DFT results

DFT (r2SCAN) predicts that triclinic LiH₂C₅O₄ [No. 2] has a vibrational free energy at 50 K of 161 meV/atom, a vibrational free energy at 100 K of 160 meV/atom, a vibrational free energy at 200 K of 154 meV/atom, a vibrational free energy at 298 K of 144 meV/atom, a vibrational free energy at 600 K of 92 meV/atom and a vibrational free energy at 1000 K of -20 meV/atom.
r²SCAN+rVV10 gives monoclinic S₆Sn₅ [No. 12] a vibrational free energy at 50 K of 23 meV/atom, a vibrational free energy at 100 K of 17 meV/atom, a vibrational free energy at 200 K of -8 meV/atom, a vibrational free energy at 298 K of -44 meV/atom, a vibrational free energy at 600 K of -199 meV/atom and a vibrational free energy at 1000 K of -465 meV/atom.
r²SCAN+rVV10 predicts that trigonal InSb₂Se₃ [No. 164] has a vibrational free energy at 50 K of 19 meV/atom, a vibrational free energy at 100 K of 12 meV/atom, a vibrational free energy at 200 K of -17 meV/atom, a vibrational free energy at 298 K of -58 meV/atom, a vibrational free energy at 600 K of -226 meV/atom and a vibrational free energy at 1000 K of -510 meV/atom.
DFT (r2SCAN) predicts that monoclinic Ba₃Cu₂O₁₀PtY₂ [No. 12] has a vibrational free energy at 50 K of 53 meV/atom, a vibrational free energy at 100 K of 51 meV/atom, a vibrational free energy at 200 K of 39 meV/atom, a vibrational free energy at 298 K of 18 meV/atom, a vibrational free energy at 600 K of -84 meV/atom and a vibrational free energy at 1000 K of -277 meV/atom.
DFT (r2SCAN) gives Rb2MgH4 [Pnma] a vibrational free energy at 50 K of 87 meV/atom, a vibrational free energy at 100 K of 83 meV/atom, a vibrational free energy at 200 K of 67 meV/atom, a vibrational free energy at 298 K of 44 meV/atom, a vibrational free energy at 600 K of -58 meV/atom and a vibrational free energy at 1000 K of -245 meV/atom.
r²SCAN+rVV10 gives As2Se3 [P-1] a vibrational free energy at 50 K of 25 meV/atom, a vibrational free energy at 100 K of 19 meV/atom, a vibrational free energy at 200 K of -7 meV/atom, a vibrational free energy at 298 K of -43 meV/atom, a vibrational free energy at 600 K of -199 meV/atom and a vibrational free energy at 1000 K of -465 meV/atom.
r²SCAN+rVV10 predicts that rhombohedral K₃S₃SbSe [No. 161] has a vibrational free energy at 50 K of 27 meV/atom, a vibrational free energy at 100 K of 22 meV/atom, a vibrational free energy at 200 K of -2 meV/atom, a vibrational free energy at 298 K of -36 meV/atom, a vibrational free energy at 600 K of -185 meV/atom and a vibrational free energy at 1000 K of -442 meV/atom.
r²SCAN+rVV10 gives Ba2Cu2Te2S [C2/m] a vibrational free energy at 50 K of 19 meV/atom, a vibrational free energy at 100 K of 12 meV/atom, a vibrational free energy at 200 K of -18 meV/atom, a vibrational free energy at 298 K of -58 meV/atom, a vibrational free energy at 600 K of -228 meV/atom and a vibrational free energy at 1000 K of -513 meV/atom.
r²SCAN+rVV10 predicts that YbIn2Se4 [Cccm] has a vibrational free energy at 50 K of 21 meV/atom, a vibrational free energy at 100 K of 14 meV/atom, a vibrational free energy at 200 K of -14 meV/atom, a vibrational free energy at 298 K of -54 meV/atom, a vibrational free energy at 600 K of -218 meV/atom and a vibrational free energy at 1000 K of -496 meV/atom.
DFT (r2SCAN) predicts that orthorhombic S₅Sm₂Zr [No. 62] has a vibrational free energy at 50 K of 37 meV/atom, a vibrational free energy at 100 K of 34 meV/atom, a vibrational free energy at 200 K of 18 meV/atom, a vibrational free energy at 298 K of -8 meV/atom, a vibrational free energy at 600 K of -129 meV/atom and a vibrational free energy at 1000 K of -349 meV/atom.
DFT (r2SCAN) predicts that Ca5Ir3O12 [P-62m] has a vibrational free energy at 50 K of 64 meV/atom, a vibrational free energy at 100 K of 63 meV/atom, a vibrational free energy at 200 K of 55 meV/atom, a vibrational free energy at 298 K of 40 meV/atom, a vibrational free energy at 600 K of -45 meV/atom and a vibrational free energy at 1000 K of -212 meV/atom.
DFT (r2SCAN) predicts that orthorhombic ordered Hg₀.₅Zn₀.₅S [No. 26] has a vibrational free energy at 50 K of 31 meV/atom, a vibrational free energy at 100 K of 26 meV/atom, a vibrational free energy at 200 K of 3 meV/atom, a vibrational free energy at 298 K of -30 meV/atom, a vibrational free energy at 600 K of -174 meV/atom and a vibrational free energy at 1000 K of -424 meV/atom.
r²SCAN+U predicts that MgVO2 [R-3m] has a vibrational free energy at 50 K of 70 meV/atom, a vibrational free energy at 100 K of 69 meV/atom, a vibrational free energy at 200 K of 64 meV/atom, a vibrational free energy at 298 K of 52 meV/atom, a vibrational free energy at 600 K of -20 meV/atom and a vibrational free energy at 1000 K of -172 meV/atom.
r²SCAN+U gives tetragonal F₆Fe₂Mn [No. 136] a vibrational free energy at 50 K of 46 meV/atom, a vibrational free energy at 100 K of 44 meV/atom, a vibrational free energy at 200 K of 32 meV/atom, a vibrational free energy at 298 K of 10 meV/atom, a vibrational free energy at 600 K of -97 meV/atom and a vibrational free energy at 1000 K of -296 meV/atom.
DFT (r2SCAN) gives monoclinic Cd₂H₂O₆S [No. 15] a vibrational free energy at 50 K of 119 meV/atom, a vibrational free energy at 100 K of 117 meV/atom, a vibrational free energy at 200 K of 107 meV/atom, a vibrational free energy at 298 K of 90 meV/atom, a vibrational free energy at 600 K of 9 meV/atom and a vibrational free energy at 1000 K of -148 meV/atom.
r²SCAN+rVV10 gives C8H18Cl4Si2 [P-1] a vibrational free energy at 50 K of 214 meV/atom, a vibrational free energy at 100 K of 212 meV/atom, a vibrational free energy at 200 K of 205 meV/atom, a vibrational free energy at 298 K of 193 meV/atom, a vibrational free energy at 600 K of 138 meV/atom and a vibrational free energy at 1000 K of 27 meV/atom.
r²SCAN+rVV10 gives tetragonal In₂S₂Te [No. 109] a vibrational free energy at 50 K of 29 meV/atom, a vibrational free energy at 100 K of 23 meV/atom, a vibrational free energy at 200 K of -2 meV/atom, a vibrational free energy at 298 K of -37 meV/atom, a vibrational free energy at 600 K of -187 meV/atom and a vibrational free energy at 1000 K of -445 meV/atom.
DFT (r2SCAN) predicts that chalcopyrite As₂BeSn [No. 122] has a vibrational free energy at 50 K of 44 meV/atom, a vibrational free energy at 100 K of 40 meV/atom, a vibrational free energy at 200 K of 25 meV/atom, a vibrational free energy at 298 K of -1 meV/atom, a vibrational free energy at 600 K of -119 meV/atom and a vibrational free energy at 1000 K of -333 meV/atom.
r²SCAN+rVV10 gives triclinic AgF₁₂Ta₂ [No. 2] a vibrational free energy at 50 K of 52 meV/atom, a vibrational free energy at 100 K of 49 meV/atom, a vibrational free energy at 200 K of 33 meV/atom, a vibrational free energy at 298 K of 8 meV/atom, a vibrational free energy at 600 K of -106 meV/atom and a vibrational free energy at 1000 K of -313 meV/atom.
r²SCAN+rVV10 gives orthorhombic CsHoTe₃Zn [No. 63] a vibrational free energy at 50 K of 16 meV/atom, a vibrational free energy at 100 K of 8 meV/atom, a vibrational free energy at 200 K of -24 meV/atom, a vibrational free energy at 298 K of -68 meV/atom, a vibrational free energy at 600 K of -247 meV/atom and a vibrational free energy at 1000 K of -544 meV/atom.
r²SCAN+U predicts that monoclinic B₂Ba₂NiO₆ [No. 12] has a vibrational free energy at 50 K of 82 meV/atom, a vibrational free energy at 100 K of 81 meV/atom, a vibrational free energy at 200 K of 70 meV/atom, a vibrational free energy at 298 K of 53 meV/atom, a vibrational free energy at 600 K of -34 meV/atom and a vibrational free energy at 1000 K of -201 meV/atom.
DFT (r2SCAN) predicts that Ba4Sn3O10 [I4/mmm] has a vibrational free energy at 50 K of 52 meV/atom, a vibrational free energy at 100 K of 50 meV/atom, a vibrational free energy at 200 K of 37 meV/atom, a vibrational free energy at 298 K of 15 meV/atom, a vibrational free energy at 600 K of -90 meV/atom and a vibrational free energy at 1000 K of -286 meV/atom.
DFT (r2SCAN) gives cobaltite (cobalt arsenide sulfide) a vibrational free energy at 50 K of 50 meV/atom, a vibrational free energy at 100 K of 49 meV/atom, a vibrational free energy at 200 K of 39 meV/atom, a vibrational free energy at 298 K of 21 meV/atom, a vibrational free energy at 600 K of -75 meV/atom and a vibrational free energy at 1000 K of -260 meV/atom.
r²SCAN+rVV10 predicts that triclinic CuF₁₂Ta₂ [No. 2] has a vibrational free energy at 50 K of 55 meV/atom, a vibrational free energy at 100 K of 52 meV/atom, a vibrational free energy at 200 K of 37 meV/atom, a vibrational free energy at 298 K of 15 meV/atom, a vibrational free energy at 600 K of -93 meV/atom and a vibrational free energy at 1000 K of -293 meV/atom.
DFT (r2SCAN) predicts that tetragonal AlHf₂ [No. 140] has a vibrational free energy at 50 K of 31 meV/atom, a vibrational free energy at 100 K of 26 meV/atom, a vibrational free energy at 200 K of 5 meV/atom, a vibrational free energy at 298 K of -27 meV/atom, a vibrational free energy at 600 K of -167 meV/atom and a vibrational free energy at 1000 K of -412 meV/atom.
r²SCAN+rVV10 predicts that trigonal AgPo₂Sc [No. 164] has a vibrational free energy at 50 K of 15 meV/atom, a vibrational free energy at 100 K of 6 meV/atom, a vibrational free energy at 200 K of -27 meV/atom, a vibrational free energy at 298 K of -73 meV/atom, a vibrational free energy at 600 K of -256 meV/atom and a vibrational free energy at 1000 K of -559 meV/atom.
r²SCAN+U predicts that rhombohedral FeMg₂O₆Pt [No. 146] has a vibrational free energy at 50 K of 69 meV/atom, a vibrational free energy at 100 K of 68 meV/atom, a vibrational free energy at 200 K of 61 meV/atom, a vibrational free energy at 298 K of 47 meV/atom, a vibrational free energy at 600 K of -30 meV/atom and a vibrational free energy at 1000 K of -189 meV/atom.
DFT (r2SCAN) predicts that tetragonal Ag₂AsCuS₄ [No. 82] has a vibrational free energy at 50 K of 32 meV/atom, a vibrational free energy at 100 K of 26 meV/atom, a vibrational free energy at 200 K of 3 meV/atom, a vibrational free energy at 298 K of -30 meV/atom, a vibrational free energy at 600 K of -174 meV/atom and a vibrational free energy at 1000 K of -423 meV/atom.
DFT (r2SCAN) gives monoclinic C₅Ti₆ [No. 12] a vibrational free energy at 50 K of 80 meV/atom, a vibrational free energy at 100 K of 80 meV/atom, a vibrational free energy at 200 K of 75 meV/atom, a vibrational free energy at 298 K of 65 meV/atom, a vibrational free energy at 600 K of 0.0 meV/atom and a vibrational free energy at 1000 K of -141 meV/atom.
DFT (r2SCAN) predicts that tetragonal Al₄Ni₃Rh [No. 123] has a vibrational free energy at 50 K of 44 meV/atom, a vibrational free energy at 100 K of 42 meV/atom, a vibrational free energy at 200 K of 30 meV/atom, a vibrational free energy at 298 K of 9 meV/atom, a vibrational free energy at 600 K of -98 meV/atom and a vibrational free energy at 1000 K of -298 meV/atom.
DFT (r2SCAN) predicts that orthorhombic Al₄CO₄ (aluminium tetraoxycarbide) [No. 36] has a vibrational free energy at 50 K of 93 meV/atom, a vibrational free energy at 100 K of 92 meV/atom, a vibrational free energy at 200 K of 88 meV/atom, a vibrational free energy at 298 K of 78 meV/atom, a vibrational free energy at 600 K of 18 meV/atom and a vibrational free energy at 1000 K of -114 meV/atom.
DFT (r2SCAN) gives rhombohedral ZnSe (zinc monoselenide) [No. 160] a vibrational free energy at 50 K of 28 meV/atom, a vibrational free energy at 100 K of 23 meV/atom, a vibrational free energy at 200 K of 2 meV/atom, a vibrational free energy at 298 K of -31 meV/atom, a vibrational free energy at 600 K of -174 meV/atom and a vibrational free energy at 1000 K of -423 meV/atom.